Calculated properties

r2SCAN on HSE06 geometries run on MgO (Fm-3m), F on O's site next to a vacancy of Mg, charge 0, spin 1/2, about C4v symmetry, nucleus: O with 5 Mg at 2.01 to 2.06 Å, 3.06 Å from the atom with the most spin, mean of 4 alike (remark: HSE06, which gave the structure, may spread the hole too far; in a test radical the isotropic part was over 25% off the all-electron value) finished: isotropic hyperfine interaction with the oxygen-17 nucleus = -4.62 MHz, anisotropic ¹⁷O hyperfine coupling constant b (A∥ = a + 2b) = -6.96 MHz
r2SCAN on HSE06 geometries run on tetragonal rutile stannic oxide, substitutional Y on the Sn site (Y(Sn)), charge +1, spin 1, about C2v symmetry, nucleus: O with 2 Sn at 2.04 Å and 1 Y at 2.18 Å, 3.01 Å from the atom with the most spin, mean of 2 alike (remark: in a test radical the isotropic part was over 25% off the all-electron value) finished: isotropic hyperfine interaction with the oxygen-17 nucleus = -3.42 MHz, anisotropic ¹⁷O hyperfine coupling constant b (A∥ = a + 2b) = -2.99 MHz
r2SCAN on HSE06 geometries run on monoclinic hafnium dioxide, Sn–In complex (Sn(Hf)–In(Hf)), charge 0, spin 1/2, about C1 symmetry, nucleus: O with 2 Hf at 2.01 to 2.04 Å and 1 In at 2.20 Å, 2.8 Å from the atom with the most spin (remark: a lower, rearranged state exists; in a test radical the isotropic part was over 25% off the all-electron value) finished: isotropic hyperfine interaction with the oxygen-17 nucleus = -5.83 MHz, anisotropic ¹⁷O hyperfine coupling constant b (A∥ = a + 2b) = -7.84 MHz
r2SCAN on HSE06 geometries run on monoclinic ZrO2 (P21/c), N on O's site next to Nb on Zr's site, charge +1, spin 1/2, on the O site with 3 Zr at a mean 2.09 Å, about C1 symmetry, nucleus: O with 3 Zr at 2.06 to 2.15 Å, 2.82 Å from the atom with the most spin (remark: this charge is never the stable one; in a test radical the isotropic part was over 25% off the all-electron value) finished: isotropic hyperfine interaction with the oxygen-17 nucleus = -6.60 MHz, anisotropic ¹⁷O hyperfine coupling constant b (A∥ = a + 2b) = -4.40 MHz
r2SCAN on HSE06 geometries run on HfZrO₄ (hafnium zirconate) (Pc, No. 7), Ta–La complex (Ta(Hf)–La(Zr)), polar orthorhombic phase, Hf and Zr in alternate (001) planes, charge -1, spin 1/2, about C1 symmetry, nucleus: O with 1 Ta at 2.07 Å, 2 Zr at 2.13 to 2.25 Å and 1 Hf at 2.29 Å, 2.07 Å from the atom with the most spin (remark: in a test radical the isotropic part was over 25% off the all-electron value) finished: isotropic hyperfine interaction with the oxygen-17 nucleus = -0.78 MHz, anisotropic ¹⁷O hyperfine coupling constant b (A∥ = a + 2b) = -2.85 MHz
PBEsol on HSE06 geometries run on α-quartz SiO2 (P3221), Hf on Si's site next to interstitial Cu, charge +2, spin 1/2, about C1 symmetry, nucleus: O with 2 Si at 1.65 to 1.66 Å and 1 Cu at 2.24 Å, 2.24 Å from the atom with the most spin finished: isotropic hyperfine interaction with the oxygen-17 nucleus = -19.2 MHz, anisotropic ¹⁷O hyperfine coupling constant b (A∥ = a + 2b) = -8.66 MHz, integrated spin magnetization in the atom's Voronoi volume = 0.048 electrons
PBEsol on HSE06 geometries run on wurtzite ZnO (P63mc), N on O's site next to S on O's site, charge +2, spin 1/2, about C1 symmetry, nucleus: O with 4 Zn at 1.95 to 2.00 Å, 3.85 Å from the atom with the most spin finished: isotropic hyperfine interaction with the oxygen-17 nucleus = -11.8 MHz, anisotropic ¹⁷O hyperfine coupling constant b (A∥ = a + 2b) = -8.24 MHz, nuclear quadrupole coupling constant of ¹⁷O = -0.97 MHz, integrated spin magnetization in the atom's Voronoi volume = 0.053 electrons
DD-PBE0 on HSE06 geometries run on sinoite (disilicon dinitride oxide), substitutional Co on the Si site (Co(Si)), charge +1, spin 3, about C1 symmetry, nucleus: O with 1 Si at 1.63 Å and 1 Co at 1.74 Å, 1.74 Å from the atom with the most spin finished: isotropic hyperfine interaction with the oxygen-17 nucleus = -16.1 MHz, anisotropic ¹⁷O hyperfine coupling constant b (A∥ = a + 2b) = -3.38 MHz, nuclear quadrupole coupling constant of ¹⁷O = 2.49 MHz, integrated spin magnetization in the atom's Voronoi volume = 0.343 electrons
HSE06 run on α-aluminium oxide (R-3c, No. 167), Zn–Si complex (Zn(Al)–Si(Al)), charge +1, spin 1/2, about C1 symmetry, nucleus: O with 3 Al at 1.87 to 1.94 Å and 1 Zn at 2.06 Å, 2.56 Å from the atom with the most spin finished: isotropic hyperfine interaction with the oxygen-17 nucleus = -28.8 MHz, anisotropic ¹⁷O hyperfine coupling constant b (A∥ = a + 2b) = -34.1 MHz, nuclear quadrupole coupling constant of ¹⁷O = -3.85 MHz, EFG asymmetry parameter η = 0.88, integrated spin magnetization in the atom's Voronoi volume = 0.202 electrons, Ns↑ − Ns↓ in the atom's PAW sphere = 0.005 electrons
DD-PBE0 on HSE06 geometries run on monoclinic gallia, Zn–Cl complex (Zn(Ga)–Cl(O)), charge +1, spin 1/2, on the Ga site with 4 O at a mean 1.84 Å and the O site with 3 Ga at a mean 1.91 Å, about C1 symmetry, nucleus: O with 3 Ga at 1.88 to 2.08 Å, 2.34 Å from the atom with the most spin finished: isotropic hyperfine interaction with the oxygen-17 nucleus = -61.9 MHz, anisotropic ¹⁷O hyperfine coupling constant b (A∥ = a + 2b) = -52.3 MHz, nuclear quadrupole coupling constant of ¹⁷O = -1.02 MHz, integrated spin magnetization in the atom's Voronoi volume = 0.313 electrons
PBEsol on HSE06 geometries run on HfSiO4 (I41/amd), B on Si's site next to Si on Hf's site, charge -2, spin 1/2, about Cs symmetry, nucleus: O with 1 B at 1.54 Å, 1 Si at 1.75 Å and 1 Hf at 2.20 Å, 1.75 Å from the atom with the most spin, mean of 2 alike finished: isotropic hyperfine interaction with the oxygen-17 nucleus = -13.7 MHz, anisotropic ¹⁷O hyperfine coupling constant b (A∥ = a + 2b) = -5.53 MHz, nuclear quadrupole coupling constant of ¹⁷O = 4.44 MHz, integrated spin magnetization in the atom's Voronoi volume = 0.031 electrons
DD-PBE0 on HSE06 geometries run on InGaZnO₄ (indium gallium zinc oxide) (P2/m, No. 10), W–Li complex (W(In)–Li(Zn)), Ga and Zn ordered in rows, charge +1, spin 1/2, on the In site with 6 O at a mean 2.19 Å, about C1 symmetry, nucleus: O with 1 W at 2.00 Å, 1 Zn at 2.06 Å and 2 In at 2.22 to 2.24 Å, 2.0 Å from the atom with the most spin (remark: sensitive to the k-mesh) finished: isotropic hyperfine interaction with the oxygen-17 nucleus = -3.02 MHz, anisotropic ¹⁷O hyperfine coupling constant b (A∥ = a + 2b) = -6.12 MHz, nuclear quadrupole coupling constant of ¹⁷O = -0.94 MHz, integrated spin magnetization in the atom's Voronoi volume = 0.047 electrons
HSE06 run on ZrSiO₄ (zirconium orthosilicate) (I4₁/amd, No. 141), N–N complex (N(O)–N(O)), charge +1, spin 1/2, about C1 symmetry, nucleus: O with 1 Si at 1.62 Å and 2 Zr at 2.09 to 2.42 Å, 2.64 Å from the atom with the most spin (remark: a lower, rearranged state exists) finished: isotropic hyperfine interaction with the oxygen-17 nucleus = 0.65 MHz, anisotropic ¹⁷O hyperfine coupling constant b (A∥ = a + 2b) = -4.84 MHz, nuclear quadrupole coupling constant of ¹⁷O = -3.09 MHz, EFG asymmetry parameter η = 0.88, integrated spin magnetization in the atom's Voronoi volume = 0.027 electrons, l = 1 component of the spin population in the atom's PAW sphere = 0.021 electrons
HSE06 run on cubic indium sesquioxide, Zr–Zn complex (Zr(In)–Zn(In)), charge +1, spin 1/2, on the In site with 6 O at a mean 2.19 Å and the In site with 6 O at a mean 2.19 Å, about C1 symmetry, nucleus: O with 4 In at 2.15 to 2.27 Å, 2.66 Å from the atom with the most spin finished: isotropic hyperfine interaction with the oxygen-17 nucleus = -12.5 MHz, anisotropic ¹⁷O hyperfine coupling constant b (A∥ = a + 2b) = -14.5 MHz, nuclear quadrupole coupling constant of ¹⁷O = -1.19 MHz, EFG asymmetry parameter η = 0.51, integrated spin magnetization in the atom's Voronoi volume = 0.081 electrons, Ns↑ − Ns↓ in the atom's PAW sphere = 0.002 electrons
r2SCAN on HSE06 geometries run on rutile titania, substitutional Os on the Ti site (Os(Ti)), charge +1, spin 3/2, about D2h symmetry, nucleus: O with 3 Ti at 1.95 to 1.96 Å, 4.08 Å from the atom with the most spin, mean of 8 alike (remark: in a test radical the isotropic part was over 25% off the all-electron value) finished: isotropic hyperfine interaction with the oxygen-17 nucleus = -0.24 MHz, anisotropic ¹⁷O hyperfine coupling constant b (A∥ = a + 2b) = -0.25 MHz
r2SCAN on HSE06 geometries run on rutile germanium oxide, substitutional As on the Ge site (As(Ge)), charge 0, spin 1/2, about D2h symmetry, nucleus: O with 3 Ge at 1.87 to 1.91 Å, 4.42 Å from the atom with the most spin, mean of 8 alike (remark: this charge is never the stable one; in a test radical the isotropic part was over 25% off the all-electron value) finished: isotropic hyperfine interaction with the oxygen-17 nucleus = -10.0 MHz, anisotropic ¹⁷O hyperfine coupling constant b (A∥ = a + 2b) = -0.89 MHz
HSE06 run on cubic Y2O3 (Ia-3), Ca on Y's site next to Si on Y's site, charge -1, spin 1/2, on the Y site with 6 O at a mean 2.28 Å and the Y site with 6 O at a mean 2.28 Å, about C1 symmetry, nucleus: O with 4 Y at 2.21 to 2.30 Å, 4.18 Å from the atom with the most spin (remark: this charge is never the stable one) finished: isotropic hyperfine interaction with the oxygen-17 nucleus = -14.2 MHz, anisotropic ¹⁷O hyperfine coupling constant b (A∥ = a + 2b) = -2.67 MHz, integrated spin magnetization in the atom's Voronoi volume = 0.060 electrons, Ns↑ − Ns↓ in the atom's PAW sphere = 0.002 electrons, l = 1 component of the spin population in the atom's PAW sphere = 0.010 electrons
HSE06 run on zinc-blende GaP (F-43m), Cd on Ga's site next to O on P's site, charge -1, spin 1/2, about C3v symmetry, nucleus: O with 3 Ga at 2.05 Å and 1 Cd at 2.43 Å, part of the defect, 2.05 Å from the atom with the most spin (remark: this charge is never the stable one; probably depends on the cell's size) finished: isotropic hyperfine interaction with the oxygen-17 nucleus = -414 MHz, anisotropic ¹⁷O hyperfine coupling constant b (A∥ = a + 2b) = -1.63 MHz, nuclear quadrupole coupling constant of ¹⁷O = 3.97 MHz, EFG asymmetry parameter η = 0.00, integrated spin magnetization in the atom's Voronoi volume = 0.085 electrons, Ns↑ − Ns↓ in the atom's PAW sphere = 0.042 electrons